At the DD-r²SCAN level, Co on Al's site in alpha-Al2O3 (R-3c) (net spin 1 μB at charge +1 and 0 μB at charge 0) (remark: a lower electronic state was found) shows a transition level above valence band (+1/0) of 1.77 eV and a transition level below conduction band (+1/0) of 8.38 eV.

According to HSE06 on r²SCAN geometries, an In atom (bonded to 5 O; 2.58 Å from the defect) at interstitial H (charge -1; as H on metal; nearest metals Zn at 1.6 Å, In at 2.6 Å, Zn at 2.7 Å, Ga at 3.1 Å and Zn at 3.1 Å) in amorphous multicomponent oxide with In, Ga and Zn cations in a mole ratio of 5:1:6 (remark: such values missed their lab check, which had only other elements; a learned potential made the glass; usually not the lowest form at this charge; includes a lasting rearrangement of the glass) has a quadrupole coupling C_Q of ¹¹⁵In of 149 MHz.

At the PBE0-D3(BJ)//ωB97X-D3(BJ) level, the gas-phase reaction Ru(C2H5)Cp(CO) + Si(NH2)(OSiH3)3 → RuH(NHSi(OSiH3)3)(C2H5)Cp(CO) (second reactant: a molecular model of an amino group on oxide; surface modeled: silicon oxynitride) (remark: not checked against measurements) shows an activation enthalpy at 298 K (from separated reactants, singlet path) of 58.3 kJ/mol.

According to rev-vdW-DF2, PF₂O* → PFO* + F* on Rh(100) (remark: this method missed its lab check) has an activation barrier from the adsorbed reactant of 0.94 eV.